Computed values

AlGaPt2Sr (I-4m2, no. 119) by MACE-MPA-0 (machine-learned potential) -> lowest optical phonon at the zone centre (negative if imaginary) 81.42 cm⁻¹
BaSr2PbSb2O (I4mm) by DFT (LDA) -> volume 29.0 Å³ per atom
FeMn3Ti2 (R-3m, no. 166) by SevenNet-0 (machine-learned potential) -> bulk modulus 168 GPa
ordered GaP0.4As0.4Sb0.2 (R3m, no. 160), +0.5% biaxial strain in the (10-10) plane by DFT-HSE06 -> calculated smallest direct gap 0.419 eV, energy relative to the unstrained cell 0.566 meV/atom, mean in-plane stress, positive in tension 0.795 GPa
AlCuMg4 (I422, no. 97) by DFT-r2SCAN -> volume 19.3 Å³ per atom
Rb2K3LiO2Te (Pmm2) by DFT (LDA) (remark: doubtful: it includes the strain energy of another functional's geometry) -> formation energy -1.27 eV per atom
BaTiIrGa (F-43m) by DFT (LDA) -> formation energy 0.06 eV per atom
RhVNb2 (P4/mmm, no. 123), +4.5% biaxial strain in the (001) plane by DFT-r2SCAN -> density of states within about 0.2 eV of the Fermi level 0.912 states/eV per atom, mean Fermi velocity 3.138 10⁵ m/s, energy relative to the unstrained cell 59.48 meV/atom, mean in-plane stress, positive in tension 12.67 GPa
Sn2HfS6 (R-3, no. 148), at 1.5 GPa by HSE06+D3(BJ) -> calculated band gap 1.24 eV
Y2TeH4 (R-3m, no. 166) by AM05 (remark: doubtful) -> electron effective mass 0.56 electron masses
NiAuCaGe2 (I-4m2, no. 119) by DFT-r2SCAN -> volume 18.4 Å³ per atom
ZnCd2MgSO3 (Pm, no. 6), +1.6% uniaxial strain along [010] by SevenNet-0 (machine-learned potential) -> energy relative to the unstrained cell 0.913 meV/atom, uniaxial stress, positive in tension 1.110 GPa
ordered In0.125Ga0.875Se0.75S0.25 (P3m1, no. 156), at 1 GPa by HSE06+D3(BJ) -> calculated smallest direct gap 1.787 eV
GaRb2F5 (P4/mmm, no. 123) by DFT-HSE06 -> volume 19.4 Å³ per atom
NiCu5Pt2 (I4/mmm, no. 139), -2% biaxial strain in the (100) plane by DFT-HSE06 (remark: doubtful: the average over energy may be far from the value at the Fermi level itself, and can even change the other way) -> density of states within about 0.2 eV of the Fermi level 0.352 states/eV per atom
Sn2CoFeSi2 (C2, no. 5) by DFT-HSE06 -> density of states within about 0.4 eV of the Fermi level 0.369 states/eV per atom, shear modulus (Hill average) 82.36 GPa, Young's modulus (Hill average) 209.8 GPa, highest zone-centre vibration of the computed cell 323.6 cm⁻¹, Poisson's ratio (Hill average) 0.273, longitudinal speed of sound in a polycrystal 5.873 km/s